- Bi₅Pd₃Sr₂ (#36): r2SCAN+rVV10 nearest neighbours (Pd–Bi) 2.76 Å, nearest neighbours (Sr–Pd) 3.11 Å, nearest neighbours (Sr–Bi) 3.36 Å
- C18H16IS8 (P-1): r2SCAN+rVV10 nearest neighbours (C–H) 1.08 Å, nearest neighbours (C–C) 1.34 Å, nearest neighbours (C–S) 1.72 Å, nearest neighbours (H–I) 2.69 Å
- GaZnIrRu (#216): r²SCAN nearest neighbours (Ir–Zn) 2.60 Å, nearest neighbours (Ru–Ga) 2.60 Å
- CaPt7Bi2P2 (I4/mmm): r²SCAN nearest neighbours (Pt–P) 2.28 Å, nearest neighbours (Ca–Pt) 2.82 Å, nearest neighbours (Pt–Bi) 2.83 Å
- Zr₃SrO₄F₆ (#225): r²SCAN nearest neighbours (Zr–O) 2.13 Å, nearest neighbours (Zr–F) 2.18 Å, nearest neighbours (Sr–O) 2.53 Å
- SrCu2Ga2Al (Cmcm): r²SCAN nearest neighbours (Cu–Ga) 2.47 Å, nearest neighbours (Cu–Al) 2.54 Å, nearest neighbours (Sr–Ga) 3.28 Å
- C₈H₄F₃NO₃ (#62): r2SCAN+rVV10 nearest neighbours (C–H) 1.08 Å, nearest neighbours (C–O) 1.21 Å, nearest neighbours (O–N) 1.22 Å, nearest neighbours (C–F) 1.32 Å, nearest neighbours (C–C) 1.38 Å
- NiMgF₅ (#15): r2SCAN+U nearest neighbours (Ni–F) 1.79 Å, nearest neighbours (Mg–F) 1.94 Å